DFT results

crystal  space group  method  enthalpy of formation [eV per atom]
HfTiRuN3  I4mm  DFT (PBEsol)  -1.1